Relaxed structures from a DFT study of interstitial Ni at the threading edge (a-type) dislocation in GaN (P63mc)

They can include metastable forms and reference structures, such as a clean host or a free molecule. Learned potentials proposed many of the starting structures, and made any amorphous part.

The defect in the dipole's cell (Ga340N340Ni, charge +2, net moment 2 μB), relaxed in r2SCAN:
681
Lattice="27.1054 0 -0.0001 1.511 27.6512 -0.0001 0 0 10.3674" pbc="T T T"
Ga 26.251 1.76 0
Ga 2.559 1.941 0
Ga 5.995 2.118 -0.001
Ga 4.132 4.718 0.01
Ga 7.856 4.735 0.009
Ga 21.074 9.769 -0.001
Ga 24.167 9.846 0.001
Ga 27.198 10.039 0.002
Ga 3.006 10.389 0.001
Ga 8.978 10.431 -0.001
Ga 19.519 12.539 0
Ga 22.58 12.562 0.003
Ga 25.596 12.752 0.002
Ga 1.446 13.056 0
Ga 4.45 13.282 0.002
Ga 7.519 13.303 0.001
Ga 24.042 15.443 0.007
Ga 26.993 15.761 0.003
Ga 2.901 15.978 0.003
Ga 9.047 16.02 -0.001
Ga 5.972 16.063 0
Ga 19.578 18.046 0.008
Ga 22.478 18.067 0.031
Ga 25.373 18.475 0.007
Ga 1.298 18.687 0.006
Ga 4.389 18.801 0.002
Ga 7.507 18.821 0
Ga 23.522 21.192 0.023
Ga 26.624 21.36 0.009
Ga 2.701 21.502 0.002
Ga 5.904 21.567 -0.001
Ga 21.04 23.663 0.021
Ga 17.48 23.933 0.002
Ga 24.591 23.952 0.01
Ga 27.979 24.124 0.004
Ga 4.21 24.256 0
Ga 19.344 26.484 -0.001
Ga 22.722 26.487 0.001
Ga 15.926 26.676 -0.001
Ga 26.154 26.681 0.003
Ga 2.453 26.856 0.001
Ga 5.838 27.001 -0.001
Ni 20.938 20.458 0.453
N 5.208 7.797 1.935
N 6.785 7.808 1.936
N 17.976 9.811 1.943
N 21.078 9.776 1.943
N 14.903 9.948 1.944
N 24.173 9.855 1.944
N 27.215 10.05 1.944
N 11.874 10.141 1.943
N 3.037 10.376 1.926
N 8.942 10.419 1.925
N 5.988 10.653 1.911
N 19.525 12.555 1.935
N 22.575 12.577 1.937
N 16.5 12.697 1.938
N 25.585 12.771 1.941
N 13.507 12.911 1.941
N 1.437 13.066 1.938
N 10.533 13.135 1.936
N 4.438 13.296 1.932
N 7.527 13.317 1.931
N 21.038 15.282 1.918
N 18.042 15.416 1.931
N 24.028 15.467 1.939
N 15.08 15.68 1.939
N 26.977 15.781 1.944
N 12.086 15.879 1.939
N 2.888 15.992 1.94
N 9.058 16.034 1.938
N 5.971 16.072 1.939
N 19.571 18.077 1.93
N 22.493 18.104 1.944
N 16.686 18.432 1.933
N 25.374 18.496 1.947
N 13.676 18.622 1.939
N 1.296 18.699 1.946
N 4.389 18.806 1.945
N 7.511 18.825 1.943
N 10.618 18.761 1.942
N 18.569 21.146 1.931
N 9.109 21.545 1.95
N 12.297 21.455 1.949
N 19.521 1.525 1.963
N 16.193 1.583 1.963
N 22.857 1.571 1.965
N 12.816 1.748 1.963
N 26.253 1.73 1.964
N 2.563 1.916 1.967
N 9.42 1.93 1.966
N 5.995 2.094 1.975
N 17.882 4.274 1.957
N 21.164 4.261 1.958
N 24.473 4.333 1.96
N 14.586 4.368 1.959
N 0.733 4.497 1.965
N 11.24 4.536 1.964
N 4.171 4.709 1.978
N 7.815 4.728 1.978
N 19.524 7.006 1.951
N 22.735 7.028 1.952
N 16.321 7.07 1.951
N 25.959 7.142 1.953
N 13.116 7.209 1.953
N 2.102 7.36 1.951
N 9.883 7.412 1.95
N 23.535 21.182 1.973
N 15.462 21.306 1.951
N 26.622 21.352 1.961
N 2.701 21.493 1.954
N 5.906 21.559 1.951
N 21.035 23.623 1.991
N 17.498 23.885 1.966
N 24.58 23.909 1.974
N 14.122 24.071 1.957
N 27.973 24.093 1.963
N 4.207 24.234 1.96
N 10.801 24.22 1.957
N 7.507 24.278 1.958
N 19.35 26.452 1.97
N 22.717 26.453 1.972
N 15.935 26.638 1.964
N 26.149 26.642 1.967
N 2.45 26.823 1.964
N 12.548 26.822 1.961
N 5.834 26.976 1.966
N 9.178 26.976 1.965
Ga 19.846 19.874 2.541
Ga 22.211 19.931 2.496
Ga 17.851 0.67 2.59
Ga 21.193 0.669 2.591
Ga 14.471 0.829 2.591
Ga 24.588 0.828 2.594
Ga 0.89 1.005 2.595
Ga 11.084 1.007 2.593
Ga 4.309 1.174 2.593
Ga 7.68 1.175 2.592
Ga 16.219 3.434 2.59
Ga 19.52 3.376 2.59
Ga 22.829 3.42 2.591
Ga 12.884 3.587 2.592
Ga 26.183 3.565 2.594
Ga 2.478 3.747 2.602
Ga 9.504 3.764 2.6
Ga 5.995 3.962 2.607
Ga 17.909 6.118 2.59
Ga 21.134 6.103 2.59
Ga 14.687 6.212 2.589
Ga 24.372 6.173 2.591
Ga 0.524 6.328 2.594
Ga 11.454 6.372 2.592
Ga 3.796 6.512 2.607
Ga 8.197 6.535 2.606
Ga 19.519 8.843 2.591
Ga 16.401 8.91 2.592
Ga 22.65 8.864 2.593
Ga 25.757 8.977 2.596
Ga 13.324 9.052 2.593
Ga 1.698 9.186 2.602
Ga 10.295 9.246 2.6
Ga 4.606 9.573 2.609
Ga 7.384 9.591 2.608
Ga 17.977 11.64 2.591
Ga 21.058 11.601 2.592
Ga 24.133 11.684 2.594
Ga 14.942 11.791 2.591
Ga 27.154 11.893 2.595
Ga 11.946 11.995 2.59
Ga 3.007 12.205 2.596
Ga 8.976 12.249 2.594
Ga 5.989 12.421 2.599
Ga 19.509 14.365 2.589
Ga 22.579 14.388 2.592
Ga 16.489 14.525 2.589
Ga 25.591 14.599 2.595
Ga 13.518 14.76 2.587
Ga 1.443 14.899 2.594
Ga 10.528 14.97 2.589
Ga 4.449 15.105 2.595
Ga 7.508 15.126 2.594
Ga 21.042 17.059 2.588
Ga 18.032 17.224 2.59
Ga 24.039 17.277 2.604
Ga 15.113 17.525 2.585
Ga 26.955 17.616 2.595
Ga 12.105 17.717 2.587
Ga 2.872 17.815 2.595
Ga 5.957 17.895 2.592
Ga 9.05 17.859 2.59
Ga 16.933 20.252 2.59
Ga 25.146 20.31 2.618
Ga 1.153 20.523 2.596
Ga 13.827 20.454 2.587
Ga 4.323 20.633 2.591
Ga 10.678 20.591 2.587
Ga 7.505 20.655 2.589
Ga 19.147 22.925 2.586
Ga 22.938 22.943 2.604
Ga 15.74 23.13 2.583
Ga 26.343 23.168 2.591
Ga 2.578 23.321 2.59
Ga 12.419 23.287 2.585
Ga 5.87 23.392 2.589
Ga 9.14 23.379 2.587
Ga 21.033 25.543 2.59
Ga 17.592 25.724 2.591
Ga 24.483 25.741 2.597
Ga 14.197 25.904 2.589
Ga 27.896 25.922 2.594
Ga 4.173 26.071 2.591
Ga 7.506 26.118 2.59
Ga 10.832 26.059 2.589
N 17.912 6.123 4.543
N 21.129 6.11 4.543
N 14.708 6.214 4.542
N 24.351 6.18 4.543
N 0.453 6.325 4.543
N 11.528 6.364 4.542
N 3.57 6.494 4.529
N 8.429 6.514 4.528
N 19.517 8.839 4.536
N 16.402 8.902 4.535
N 22.645 8.86 4.536
N 13.338 9.037 4.535
N 25.744 8.967 4.536
N 1.667 9.165 4.536
N 10.329 9.221 4.535
N 4.542 9.539 4.511
N 7.451 9.556 4.511
N 17.968 11.628 4.53
N 21.058 11.592 4.531
N 24.142 11.671 4.532
N 14.935 11.777 4.532
N 27.161 11.879 4.535
N 11.939 11.973 4.534
N 3.006 12.192 4.526
N 8.977 12.233 4.525
N 5.99 12.375 4.516
N 19.502 14.347 4.522
N 22.589 14.369 4.525
N 16.489 14.521 4.527
N 25.594 14.595 4.534
N 13.513 14.742 4.532
N 1.448 14.887 4.533
N 10.52 14.955 4.53
N 4.455 15.084 4.528
N 7.5 15.105 4.527
N 21.044 17.012 4.505
N 18.075 17.24 4.517
N 23.998 17.29 4.533
N 15.14 17.514 4.531
N 26.929 17.61 4.539
N 12.113 17.705 4.534
N 2.862 17.806 4.537
N 9.047 17.848 4.534
N 5.951 17.886 4.535
N 20.238 19.862 4.502
N 21.82 19.879 4.488
N 17.118 20.248 4.541
N 13.889 20.449 4.543
N 4.302 20.636 4.545
N 10.695 20.59 4.542
N 7.502 20.656 4.542
N 15.771 23.134 4.549
N 12.431 23.297 4.548
N 5.865 23.405 4.549
N 9.142 23.391 4.548
N 17.847 0.691 4.558
N 21.196 0.692 4.559
N 14.469 0.852 4.554
N 24.587 0.855 4.557
N 0.89 1.036 4.558
N 11.082 1.034 4.556
N 4.314 1.211 4.563
N 7.674 1.21 4.562
N 19.52 3.391 4.551
N 22.829 3.439 4.552
N 16.218 3.45 4.551
N 12.887 3.604 4.552
N 26.179 3.587 4.553
N 2.473 3.771 4.564
N 9.509 3.784 4.563
N 5.996 4.031 4.58
N 24.953 20.303 4.568
N 28.194 20.521 4.551
N 19.2 22.936 4.558
N 22.87 22.956 4.574
N 26.311 23.176 4.558
N 2.564 23.336 4.553
N 21.033 25.569 4.569
N 17.6 25.741 4.558
N 24.473 25.757 4.564
N 14.201 25.924 4.553
N 27.89 25.947 4.558
N 4.174 26.098 4.556
N 7.505 26.14 4.554
N 10.83 26.083 4.554
Ga 4.881 7.719 5.099
Ga 7.114 7.735 5.099
Ga 19.521 1.55 5.182
Ga 16.19 1.61 5.181
Ga 22.86 1.601 5.183
Ga 12.819 1.77 5.182
Ga 26.249 1.756 5.184
Ga 2.557 1.936 5.185
Ga 9.425 1.947 5.183
Ga 5.995 2.119 5.183
Ga 17.883 4.289 5.179
Ga 21.161 4.277 5.18
Ga 14.594 4.382 5.178
Ga 24.463 4.351 5.18
Ga 0.709 4.507 5.179
Ga 11.264 4.542 5.177
Ga 4.123 4.728 5.189
Ga 7.865 4.745 5.188
Ga 19.522 7.009 5.18
Ga 22.719 7.032 5.18
Ga 16.335 7.071 5.178
Ga 25.909 7.143 5.18
Ga 13.168 7.206 5.177
Ga 1.944 7.351 5.186
Ga 10.044 7.4 5.184
Ga 17.974 9.802 5.182
Ga 21.074 9.768 5.183
Ga 24.165 9.847 5.185
Ga 14.911 9.939 5.181
Ga 27.193 10.043 5.186
Ga 11.898 10.129 5.182
Ga 3.008 10.38 5.183
Ga 8.974 10.421 5.181
Ga 5.99 10.586 5.172
Ga 19.518 12.537 5.184
Ga 22.58 12.559 5.186
Ga 16.494 12.685 5.181
Ga 25.589 12.761 5.185
Ga 13.501 12.893 5.18
Ga 1.444 13.059 5.184
Ga 10.529 13.126 5.181
Ga 4.451 13.274 5.184
Ga 7.517 13.294 5.183
Ga 21.039 15.247 5.189
Ga 18.048 15.409 5.181
Ga 24.022 15.46 5.188
Ga 15.073 15.659 5.179
Ga 26.985 15.767 5.187
Ga 12.078 15.863 5.181
Ga 2.898 15.977 5.186
Ga 9.047 16.019 5.183
Ga 5.971 16.061 5.184
Ga 19.641 18.08 5.164
Ga 22.421 18.116 5.175
Ga 16.719 18.41 5.184
Ga 25.342 18.475 5.201
Ga 13.691 18.605 5.181
Ga 1.28 18.686 5.19
Ga 10.619 18.75 5.182
Ga 4.383 18.8 5.186
Ga 7.507 18.82 5.183
Ga 18.822 21.124 5.17
Ga 23.229 21.139 5.189
Ga 15.549 21.297 5.168
Ga 26.526 21.345 5.184
Ga 2.67 21.497 5.184
Ga 9.113 21.548 5.181
Ga 12.324 21.454 5.178
Ga 5.897 21.564 5.182
Ga 21.035 23.697 5.196
Ga 17.51 23.902 5.182
Ga 24.563 23.921 5.193
Ga 14.129 24.085 5.18
Ga 27.963 24.11 5.186
Ga 10.801 24.234 5.18
Ga 4.204 24.251 5.183
Ga 7.506 24.291 5.182
Ga 19.345 26.489 5.184
Ga 22.722 26.492 5.186
Ga 15.934 26.665 5.183
Ga 26.147 26.671 5.187
Ga 2.449 26.849 5.185
Ga 12.548 26.844 5.182
Ga 5.837 26.998 5.183
Ga 9.174 26.996 5.182
N 19.521 1.524 7.147
N 16.193 1.583 7.147
N 22.857 1.57 7.149
N 12.816 1.747 7.146
N 26.252 1.728 7.148
N 17.882 4.274 7.141
N 21.164 4.26 7.142
N 24.472 4.333 7.144
N 14.587 4.368 7.143
N 0.732 4.495 7.148
N 11.241 4.535 7.147
N 19.524 7.006 7.135
N 22.735 7.028 7.136
N 16.321 7.07 7.135
N 25.959 7.142 7.139
N 13.117 7.209 7.138
N 2.102 7.358 7.144
N 9.883 7.41 7.144
N 5.213 7.799 7.149
N 6.779 7.81 7.15
N 17.976 9.812 7.127
N 21.078 9.776 7.127
N 14.904 9.95 7.128
N 24.172 9.856 7.128
N 11.875 10.141 7.128
N 27.214 10.052 7.129
N 3.036 10.378 7.114
N 8.942 10.42 7.112
N 5.988 10.657 7.09
N 19.526 12.556 7.119
N 22.574 12.579 7.121
N 16.502 12.7 7.121
N 25.581 12.775 7.124
N 13.508 12.912 7.125
N 1.435 13.068 7.123
N 10.533 13.136 7.12
N 4.437 13.298 7.115
N 7.527 13.319 7.114
N 21.037 15.285 7.112
N 18.048 15.425 7.112
N 24.018 15.475 7.119
N 15.082 15.682 7.123
N 26.973 15.784 7.128
N 12.087 15.88 7.122
N 2.885 15.993 7.124
N 9.058 16.034 7.121
N 5.97 16.073 7.122
N 19.586 18.095 7.076
N 22.467 18.137 7.098
N 16.692 18.436 7.121
N 25.362 18.496 7.136
N 13.679 18.622 7.123
N 1.287 18.699 7.13
N 4.386 18.806 7.128
N 7.51 18.826 7.127
N 10.619 18.761 7.125
N 18.622 21.138 7.097
N 23.413 21.15 7.125
N 15.471 21.311 7.114
N 26.594 21.354 7.128
N 2.691 21.492 7.134
N 9.108 21.545 7.132
N 12.3 21.456 7.128
N 5.903 21.559 7.134
N 17.499 23.878 7.147
N 14.122 24.07 7.14
N 27.969 24.09 7.146
N 4.205 24.233 7.143
N 10.801 24.22 7.14
N 7.507 24.278 7.141
N 15.935 26.637 7.146
N 2.449 26.822 7.147
N 12.548 26.822 7.145
N 5.833 26.976 7.149
N 9.178 26.976 7.148
N 2.563 1.916 7.152
N 9.419 1.931 7.151
N 5.995 2.093 7.159
N 4.171 4.712 7.16
N 7.816 4.731 7.16
N 21.029 23.618 7.178
N 24.569 23.892 7.157
N 19.35 26.45 7.156
N 22.714 26.45 7.158
N 26.146 26.637 7.15
Ga 17.851 0.668 7.774
Ga 21.192 0.667 7.776
Ga 14.471 0.828 7.774
Ga 24.587 0.826 7.776
Ga 0.89 1.006 7.778
Ga 11.083 1.008 7.775
Ga 4.309 1.174 7.775
Ga 7.68 1.176 7.774
Ga 16.219 3.434 7.773
Ga 19.52 3.375 7.774
Ga 22.829 3.419 7.775
Ga 12.883 3.587 7.774
Ga 26.183 3.564 7.776
Ga 2.481 3.751 7.78
Ga 9.5 3.769 7.779
Ga 5.995 3.964 7.781
Ga 17.909 6.118 7.773
Ga 21.134 6.103 7.774
Ga 14.687 6.212 7.773
Ga 24.372 6.173 7.774
Ga 0.527 6.328 7.771
Ga 11.45 6.372 7.769
Ga 3.823 6.528 7.772
Ga 8.17 6.55 7.772
Ga 19.519 8.843 7.775
Ga 16.401 8.911 7.775
Ga 22.649 8.864 7.777
Ga 25.757 8.977 7.779
Ga 13.324 9.052 7.776
Ga 1.699 9.185 7.78
Ga 10.293 9.245 7.778
Ga 4.611 9.559 7.762
Ga 7.379 9.576 7.761
Ga 17.977 11.641 7.775
Ga 21.057 11.601 7.776
Ga 24.132 11.685 7.778
Ga 14.943 11.792 7.773
Ga 27.152 11.895 7.777
Ga 11.946 11.995 7.773
Ga 3.007 12.204 7.775
Ga 8.974 12.247 7.773
Ga 5.989 12.42 7.773
Ga 19.507 14.365 7.776
Ga 22.579 14.387 7.78
Ga 16.492 14.53 7.771
Ga 25.586 14.604 7.777
Ga 13.519 14.761 7.771
Ga 1.441 14.9 7.777
Ga 10.528 14.971 7.772
Ga 4.448 15.106 7.777
Ga 7.508 15.127 7.775
Ga 21.037 17.065 7.768
Ga 18.043 17.233 7.768
Ga 24.021 17.283 7.779
Ga 15.115 17.526 7.771
Ga 26.949 17.618 7.783
Ga 12.106 17.718 7.771
Ga 2.868 17.817 7.778
Ga 5.955 17.896 7.775
Ga 9.05 17.859 7.773
Ga 19.814 19.853 7.768
Ga 22.222 19.883 7.838
Ga 16.933 20.264 7.751
Ga 25.12 20.319 7.768
Ga 1.14 20.524 7.771
Ga 13.83 20.456 7.76
Ga 4.318 20.634 7.772
Ga 10.678 20.592 7.767
Ga 7.503 20.655 7.77
Ga 19.141 22.923 7.779
Ga 22.925 22.939 7.793
Ga 15.738 23.131 7.765
Ga 26.341 23.169 7.777
Ga 2.576 23.32 7.773
Ga 12.418 23.287 7.767
Ga 5.869 23.391 7.772
Ga 9.139 23.378 7.77
Ga 21.031 25.535 7.778
Ga 17.591 25.721 7.77
Ga 24.48 25.733 7.775
Ga 14.196 25.905 7.771
Ga 27.895 25.921 7.776
Ga 4.173 26.07 7.774
Ga 7.506 26.118 7.773
Ga 10.832 26.059 7.771
N 17.848 0.687 9.742
N 21.194 0.689 9.743
N 14.466 0.86 9.737
N 24.59 0.862 9.739
N 0.894 1.043 9.741
N 11.079 1.041 9.739
N 4.315 1.215 9.746
N 7.673 1.214 9.745
N 19.52 3.391 9.735
N 22.829 3.44 9.735
N 16.218 3.45 9.734
N 12.884 3.608 9.735
N 26.181 3.591 9.737
N 2.48 3.781 9.746
N 9.502 3.794 9.745
N 17.911 6.123 9.727
N 21.13 6.11 9.727
N 14.704 6.214 9.726
N 24.355 6.18 9.727
N 0.464 6.323 9.723
N 11.515 6.362 9.722
N 3.629 6.503 9.717
N 8.367 6.524 9.717
N 19.517 8.84 9.72
N 16.401 8.901 9.719
N 22.646 8.86 9.72
N 13.332 9.034 9.718
N 25.749 8.966 9.719
N 1.68 9.163 9.719
N 10.316 9.22 9.718
N 4.563 9.556 9.688
N 7.431 9.575 9.687
N 17.968 11.628 9.714
N 21.058 11.594 9.715
N 24.143 11.671 9.716
N 14.929 11.77 9.715
N 27.168 11.872 9.717
N 11.934 11.969 9.717
N 3.014 12.19 9.707
N 8.971 12.233 9.706
N 5.99 12.391 9.694
N 19.5 14.353 9.707
N 22.59 14.376 9.71
N 16.474 14.506 9.708
N 25.608 14.58 9.714
N 13.504 14.736 9.715
N 1.456 14.882 9.715
N 10.515 14.952 9.713
N 4.457 15.087 9.711
N 7.5 15.108 9.71
N 21.038 17.052 9.689
N 18.027 17.206 9.696
N 24.04 17.259 9.706
N 15.109 17.504 9.714
N 26.955 17.601 9.723
N 12.098 17.701 9.716
N 2.874 17.804 9.719
N 9.042 17.847 9.716
N 5.954 17.886 9.717
N 19.698 19.832 9.665
N 16.907 20.256 9.705
N 25.136 20.316 9.72
N 13.819 20.45 9.719
N 1.148 20.523 9.726
N 4.319 20.636 9.726
N 10.673 20.59 9.722
N 7.501 20.657 9.724
N 19.129 22.942 9.746
N 15.741 23.144 9.737
N 26.337 23.188 9.746
N 2.574 23.341 9.737
N 12.418 23.302 9.732
N 5.868 23.408 9.733
N 9.138 23.393 9.731
N 17.588 25.758 9.738
N 24.484 25.775 9.742
N 14.194 25.935 9.736
N 27.897 25.957 9.74
N 4.177 26.103 9.739
N 7.505 26.144 9.737
N 10.827 26.088 9.737
N 5.996 4.035 9.76
N 22.299 19.872 9.768
N 22.932 22.963 9.761
N 21.032 25.545 9.756
Ga 18.506 21.17 10.336
Ga 19.521 1.549 10.366
Ga 16.19 1.609 10.364
Ga 22.859 1.601 10.366
Ga 12.817 1.774 10.365
Ga 9.423 1.952 10.366
Ga 17.883 4.289 10.363
Ga 21.161 4.277 10.364
Ga 14.594 4.382 10.362
Ga 24.464 4.351 10.364
Ga 0.711 4.505 10.365
Ga 11.262 4.54 10.363
Ga 19.522 7.009 10.363
Ga 22.72 7.032 10.364
Ga 16.333 7.071 10.362
Ga 25.913 7.143 10.363
Ga 13.163 7.205 10.36
Ga 1.945 7.348 10.365
Ga 10.044 7.398 10.364
Ga 4.798 7.805 10.356
Ga 7.197 7.824 10.357
Ga 17.973 9.801 10.365
Ga 14.907 9.935 10.364
Ga 11.894 10.127 10.366
Ga 5.991 10.625 10.366
Ga 16.488 12.676 10.365
Ga 13.497 12.889 10.363
Ga 10.527 13.125 10.365
Ga 21.037 15.264 10.365
Ga 18.027 15.392 10.366
Ga 15.064 15.652 10.362
Ga 12.072 15.86 10.364
Ga 16.68 18.405 10.359
Ga 13.669 18.604 10.364
Ga 10.611 18.751 10.366
Ga 15.435 21.314 10.364
Ga 12.287 21.46 10.363
Ga 9.103 21.551 10.365
Ga 14.112 24.1 10.364
Ga 10.794 24.24 10.364
Ga 7.506 24.295 10.365
Ga 12.543 26.851 10.366
Ga 9.173 26.999 10.366
